Computed values

## zinc-blende InP (F-43m), interstitial Hf, in the lowest form on its migration path
GGA-PBEsol results
remark: the same calculation in r2SCAN missed its lab check
one third of the trace of the isotropic elastic dipole tensor, Tr(P)/3, in the +4 charge state with the Fermi energy at the valence-band edge (positive if the defect expands the lattice): 15.3 eV

## rock-salt TaC (No. 225), Re-on-Ta substitution (Re<sub>Ta</sub>)
RPBE results
remark: not checked against measurements
diagonal component of the isotropic elastic dipole tensor, P<sub>11</sub> = P<sub>22</sub> = P<sub>33</sub> (positive for lattice expansion): -4.0 eV

## zinc-blende GaP (F-43m), Ga on P's site, in its lowest form at each charge
HSE results
remark: not checked against measurements
one third of the trace of the isotropic elastic dipole tensor, Tr(P)/3, in the -2 charge state with the Fermi energy at the valence-band edge (positive if the defect expands the lattice): 5.1 eV

## zinc-blende ZnTe, Ge-on-Zn substitution (Ge<sub>Zn</sub>), most stable configuration of each charge state
r²SCAN results
remark: not checked against measurements
one third of the trace of the isotropic elastic dipole tensor, Tr(P)/3, in the +2 charge state with the Fermi energy at the valence-band edge (positive if the defect expands the lattice): 4.8 eV

## zinc-blende GaAs, Co in an interstitial position (Co<sub>i</sub>), most stable configuration of each charge state
DD-r2SCAN results
one third of the trace of the isotropic elastic dipole tensor, Tr(P)/3, in the +1 charge state with the Fermi energy at the valence-band edge (positive if the defect expands the lattice): 3.2 eV

## hexagonal GaN, Mn–H complex (Mn<sub>Ga</sub>–H<sub>i</sub>), most stable configuration of each charge state
DD-r2SCAN results
remark: not checked against measurements
triply degenerate eigenvalue of the elastic dipole tensor (q = 0, > 0 for dilatation of the crystal): 12.0 eV

## zinc-blende CdTe, Sn-on-Cd substitution (Sn<sub>Cd</sub>), most stable configuration of each charge state
DD-r2SCAN results
remark: not checked against measurements
one third of the trace of the isotropic elastic dipole tensor, Tr(P)/3, in the +1 charge state with the Fermi energy at the valence-band edge (positive if the defect expands the lattice): 4.3 eV